Calculations on (cyclopentadienyl)tris(dimethylamido)hafnium adsorbed on a full inhibitor layer of acetic acid (bound by AcOH → C2H3O2* + ½ H2; 7.6 per nm²), less one molecule per cell, on bare Ru(0001) (1.57 nm² cell) with optB88-vdW//r2SCAN+rVV10 (remark: not checked against measurements) yield an energy change on adsorption of the intact molecule (negative if bound) of -0.81 eV.

Calculations on methylsilane adsorbed on hydrogen-passivated Si0.5Ge0.5(100)-(2×1) surface with a single H on every dimer atom (1.22 nm² supercell) with HSE06-D3(BJ)//r2SCAN+rVV10 (remark: not checked against measurements; one random arrangement of the alloy) yield an energy change on adsorption of the intact molecule (negative if bound) of -0.37 eV.

Calculations on H2O adsorbed on a full inhibitor layer of butanethiol (bound by BuSH → C4H9S* + ½ H2; 5.6 per nm²) on bare TiN(100) (1.78 nm² cell) with rev-vdW-DF2//r2SCAN+rVV10 (remark: r2SCAN+rVV10 missed its lab check on layers' densities and losses; includes a rearrangement of the surface) yield an energy change on adsorption of the intact molecule (negative if bound) of -0.60 eV.

Calculations on (dimethylamino)trimethylsilane adsorbed on bare TiSi2 (C54) (001) (1.57 nm² supercell) with r2SCAN+rVV10 (remark: not checked against measurements; includes a rearrangement of the surface; the slab has a lower form) yield an energy change on adsorption of the intact molecule (negative if bound) of -1.21 eV.

Calculations on SiH4 adsorbed on a-HfO2 slab with 6.7 surface OH per nm² (1.19 nm² supercell) with rev-vdW-DF2//r2SCAN+rVV10 (remark: not checked against measurements; one patch of a glass that a learned potential made) yield an energy change on adsorption of the intact molecule (negative if bound) of -0.32 eV.

Calculations on tetrakis(dimethylamido)hafnium adsorbed on a full inhibitor layer of (dimethylamino)trimethylsilane (bound by SiMe3(NMe2) + H* → SiC3H9* + C2H7N; 2.0 per nm²), less one molecule per cell, on β-Si3N4(0001) surface with OH and NH densities of 6.0 and 6.0 nm⁻², respectively (1.50 nm² supercell) with rev-vdW-DF2//r2SCAN+rVV10 (remark: not checked against measurements; the slab has a lower form) yield an energy change on adsorption of the intact molecule (negative if bound) of -1.09 eV.

With rev-vdW-DF2//r2SCAN+rVV10, we obtain for RuO4 adsorbed on a full inhibitor layer of butanethiol (bound by BuSH → C4H9S* + ½ H2; 6.1 per nm²), less one molecule per cell, on bare (111) face of copper (1.48 nm² supercell) (remark: not checked against measurements; its electronic state is in doubt) an energy change on adsorption of the intact molecule (negative if bound) of -2.38 eV.

With r2SCAN+rVV10, we obtain for tricarbonyl(cycloheptatriene)molybdenum adsorbed on a full inhibitor layer of acetic acid (bound by AcOH + OH* → C2H3O2* + H2O; 3.4 per nm²) on a-SiO2 slab with 4.1 surface OH per nm² (1.45 nm² supercell) (remark: not checked against measurements; one patch of a glass that a learned potential made; the slab has a lower form) an energy change on adsorption of the intact molecule (negative if bound) of -0.75 eV.

Calculations on RuO4 adsorbed on bare (110) face of tungsten (1.13 nm² supercell) with rev-vdW-DF2//r2SCAN+rVV10 (remark: this method missed its lab check on desorption; a lower, reacted state exists) yield an energy change on adsorption of the intact molecule (negative if bound) of -8.67 eV.

Calculations on WF6 adsorbed on amorphous Al2O3 with 7.2 OH per nm² (1.11 nm² cell) with ωB97M-V//r2SCAN+rVV10 (remark: not checked against measurements; includes a surface proton's move; one patch of a glass that a learned potential made; the slab has a lower form) yield an energy change on adsorption of the intact molecule (negative if bound) of -2.02 eV.

Calculations on butylphosphonic acid adsorbed on Si(100)-(2×1) with H-Si-Si-H surface dimers (one H per dimer atom) (1.18 nm² supercell) with r2SCAN+rVV10 (remark: not checked against measurements) yield an energy change on adsorption of the intact molecule (negative if bound) of -0.67 eV.

With r2SCAN+rVV10, we obtain for MoO2Cl2 adsorbed on a full inhibitor layer of butanethiol (bound by BuSH → C4H9S* + ½ H2; 6.1 per nm²) on bare (0001) face of cobalt (1.47 nm² supercell) (remark: not checked against measurements) an energy change on adsorption of the intact molecule (negative if bound) of -0.54 eV.

Calculations on MoOCl4 adsorbed on Ru(0001) surface covered by disordered RuO2 with 3.8 OH/nm² (Ru native-oxide model) (1.57 nm² supercell) with rev-vdW-DF2//r2SCAN+rVV10 (remark: not checked against measurements; includes a rearrangement of the surface; its electronic state is in doubt; one patch of a glass that a learned potential made) yield an energy change on adsorption of the intact molecule (negative if bound) of -1.90 eV.

Calculations on aniline adsorbed on bare WC(0001), ending in W (0.88 nm² supercell) with r2SCAN+rVV10 (remark: not checked against measurements) yield an energy change on adsorption of the intact molecule (negative if bound) of -3.31 eV.

Calculations on HfCl4 adsorbed on a full inhibitor layer of bis(dimethylamino)dimethylsilane (bound by SiMe2(NMe2)2 + H* → SiC4H12N* + C2H7N; 2.0 per nm²) on a-TiO2 slab with 4.1 surface OH per nm² (1.46 nm² supercell) with r2SCAN+rVV10 (remark: not checked against measurements; one patch of a glass that a learned potential made) yield an energy change on adsorption of the intact molecule (negative if bound) of -1.28 eV.

Calculations on H2 adsorbed on a full inhibitor layer of acetylacetone (enol) (bound by Hacac + OH* → C5H7O2* + H2O; 3.0 per nm²) on hydroxylated m-ZrO2(-111) surface (4.5 bridging OH/nm²) (1.33 nm² supercell) with HSE06-D3(BJ)//r2SCAN+rVV10 (remark: r2SCAN+rVV10 missed its lab check on layers' densities and losses) yield an energy change on adsorption of the intact molecule (negative if bound) of -0.04 eV.

With r2SCAN+rVV10, we obtain for butanethiol adsorbed on GaN(0001) with 0.75 ML OH + 0.25 ML H2O on the surface Ga atoms (1.05 nm² supercell) (remark: not checked against measurements; the polar slab has an unscreened field; the slab has a lower form) an energy change on adsorption of the intact molecule (negative if bound) of -0.66 eV.

With r2SCAN+rVV10, we obtain for (diethylamino)trimethylsilane adsorbed on bare (110) face of molybdenum (1.12 nm² supercell) an energy change on adsorption of the intact molecule (negative if bound) of -1.18 eV.

With HSE06-D3(BJ)//r2SCAN+rVV10, we obtain for tetrakis(ethylmethylamido)hafnium adsorbed on a-Ta2O5 slab with 4.7 surface OH per nm² (1.27 nm² supercell) (remark: not checked against measurements; crowded by its periodic images; one patch of a glass that a learned potential made; the slab has a lower form) an energy change on adsorption of the intact molecule (negative if bound) of -2.26 eV.

Calculations on MoO2Cl2 adsorbed on a full inhibitor layer of bis(dimethylamino)dimethylsilane (bound by SiMe2(NMe2)2 + 2 H* → SiC4H13N* + C2H7N; 2.0 per nm²), less one molecule per cell, on native oxide of tungsten, modeled as amorphous WO3 with 4.1 OH per nm² (1.46 nm² supercell) with rev-vdW-DF2//r2SCAN+rVV10 (remark: not checked against measurements; one patch of a glass that a learned potential made) yield an energy change on adsorption of the intact molecule (negative if bound) of -1.14 eV.